DFT results

| Crystal | Space group | System | Functional | Remark | Result |
|---|---|---|---|---|---|
| triclinic CaPt5Sb | P-1 | Sn_Sb center, 1 out of 6 | SevenNet-l3i5 (machine-learned potential) | - | energy of substitution -0.19 eV |
| tetragonal In3GaSb4 | P-4m2 | neutral Sb_i center, 32-atom simulation cell, with respect to the elemental phases | mBEEF | doubtful: it includes the strain energy of another functional's geometry | defect formation enthalpy ΔH_f 2.61 eV |
| hexagonal Zr4InC2S | P-6m2 | neutral S_C center, 32-atom host supercell | hybrid DFT (HSE06) | - | average DOS within approximately ±0.4 eV of the Fermi level 0.226 states/eV per atom |
| orthorhombic La2Pd4Sn3Ge | C222 | - | BEEF-vdW | - | average DOS within approximately ±0.4 eV of the Fermi level 0.598 states/eV per atom |
| monoclinic Si7C3 | Cm | Bi_Si center (site 4 of 7), 1 out of 21 | GFN1-xTB (tight binding) | - | average DOS within approximately ±0.4 eV of the Fermi level 0.154 states/eV per atom |
| monoclinic Sc4SbBi3 | P2/c | Pb_Sc center (next to 5 Bi and 1 Sb), dopant: Pb, 6.25% | DFT (LDA) | - | average DOS within approximately ±0.4 eV of the Fermi level 0.245 states/eV per atom |
| rhombohedral tin sesquiselenide | R-3m | two-dimensional structure, 2-layer slab | r2SCAN+D3(BJ) | - | average DOS within approximately ±0.2 eV of the Fermi level 0.341 states/eV per atom |
| trigonal SnSiGe2 | P-3m1 | (10-10)-oriented surface, hydrogen-terminated film, 14.3 Å thick | DFT (r2SCAN) | - | E_vac − E_CBM 3.99 eV |
| tetragonal La9Ga4 | I4/m | (001)-oriented surface, thickness t = 7.6 Å | hybrid DFT (HSE06) | - | average DOS within approximately ±0.2 eV of the Fermi level 0.935 states/eV per atom |
| CuAu-ordered CuInS2 | P-4m2 | Bi substituting for S, 1 in 16 | MS0 | - | total spin moment m_s of the cell 0.901 Bohr magnetons; largest local spin magnetic moment μ_spin 0.171 Bohr magnetons |
| rhombohedral Cu5Sn | R32 | - | HISS | - | average DOS within approximately ±0.4 eV of the Fermi level 0.212 states/eV per atom |
| Mn5Fe | - | (010)-oriented film, film thickness ~11 Å | DFT (LDA) | doubtful | work function Φ 5.14 eV |
| orthorhombic GaAl2As3 | Pmn21 | (100)-oriented surface, thickness t = 12.1 Å | HISS | - | ionisation energy 5.95 eV |
| tetragonal Y4Ga2O | I4/mmm | (100)-oriented surface, thickness t = 6.7 Å | DFT (r2SCAN) | - | surface energy 1.17 J/m² |
| tetragonal La2Au4Al3Si | P-4m2 | neutral Si_Au center (site 1 of 3), 30-atom simulation cell, with respect to the elemental phases | r2SCAN+rVV10+SOC | doubtful: it includes the strain energy of another functional's geometry | defect formation enthalpy ΔH_f 0.58 eV |
| orthorhombic InAl5P6 | C222 | neutral V_Al center (site 2 of 3), 24-atom simulation cell, with respect to the elemental phases | hybrid DFT (HSE06) | doubtful: it includes the strain energy of another functional's geometry | defect formation enthalpy ΔH_f 4.57 eV |
| monoclinic InGaS2 | C2/c | - | B1WC | - | calculated band gap 1.00 eV |
| monoclinic Ru5Al6 | C2/m | neutral V_Al center (6-fold site), 33-atom host supercell | DFT (r2SCAN) | - | mean radial displacement of the defect's first coordination shell (positive outward) -0.152 Å; maximum host-atom displacement 0.308 Å |
| tetragonal Fe3Pt2Ni7 | P-4m2 | Co_Fe center (next to 8 Ni and 4 Pt), dopant: Co, 16.7% | DFT (PBEsol) | - | average DOS within approximately ±0.4 eV of the Fermi level 0.994 states/eV per atom; spin polarization near the Fermi level -59.18 %; total spin moment m_s of the cell 27.29 Bohr magnetons; largest local spin magnetic moment μ_spin 2.992 Bohr magnetons |
| cubic ZrTiMoPd | F-43m | (110)-oriented surface, thickness t = 6.8 Å | DFT (r2SCAN) | - | work function Φ 4.32 eV |
| triclinic Ta2AgF12 | P-1 | two-dimensional structure, 1 ML | DFT (LDA) | - | cleavage energy 0.35 J/m² |
| VCr5W2 | C2 | - | DFT (PBEsol) | doubtful: it relaxed to a cell whose proportions differ from the given one's by over 8% | ΔE_f 0.02 eV/atom |
| orthorhombic Sr2Ir5Ge4 | Fmmm | neutral V_Ir center (site 2 of 3), 33-atom simulation cell, with respect to the elemental phases | DFT (LDA) | doubtful: it includes the strain energy of another functional's geometry | defect formation enthalpy ΔH_f 1.04 eV |
| Ge6SnSe8 | R-3 | sheet, 1 layer | DFT (LDA) | - | calculated direct gap E_g,dir 0.829 eV |
| tetragonal Mg4Rh3Cu | I4/mmm | (100)-oriented surface, thickness t = 4.4 Å | HISS | doubtful: it includes the strain energy of another functional's geometry | surface energy 1.47 J/m² |
| triclinic Fe4Pt5Ni4 | P-1 | neutral Ni_Pt center (next to 4 Fe and 8 Pt), 26-atom simulation cell, with respect to the elemental phases | r2SCAN+rVV10 | doubtful: it includes the strain energy of another functional's geometry | defect formation enthalpy ΔH_f 0.18 eV |
| rhombohedral InGa6As7 | R3m | neutral V_Ga center (site 1 of 6), 42-atom simulation cell, with respect to the elemental phases | DFT (LDA) | doubtful: it includes the strain energy of another functional's geometry | defect formation enthalpy ΔH_f 3.32 eV |
| tetragonal BaAg2BiAs | P4/nmm | (100)-oriented surface, thickness t = 7.0 Å | hybrid DFT (HSE06) | - | calculated band gap 0.00 eV |
| tetragonal Fe9Co2Pt | P4/mmm | neutral V_Fe center (next to 4 Co and 10 Fe), 24-atom host supercell | DFT (r2SCAN) | doubtful: the result may have an error that comes from the set-up or the analysis | mean radial displacement of the defect's first coordination shell (positive outward) -0.024 Å |
| SnAt2 | - | Al_Sn center in a sheet, 1 out of 12 | r2SCAN+rVV10 | - | total spin moment m_s of the cell 1 Bohr magnetons; largest local spin magnetic moment μ_spin 0.434 Bohr magnetons |
| trigonal Fe4Ir7Ni | P-3m1 | Ru_Fe center (site 1 of 2), dopant: Ru, 25% | DFT (r2SCAN) | - | cell parameter a 2.694 Å; c 25.76 Å; mean dopant-site bond length (CN = 12) 2.685 Å; volume change per atom 0.589 % |
| orthorhombic BeZnS2 | Pmc21 | (010)-oriented surface, thickness t = 18.8 Å | DFT (r2SCAN) | - | ionisation energy 6.25 eV |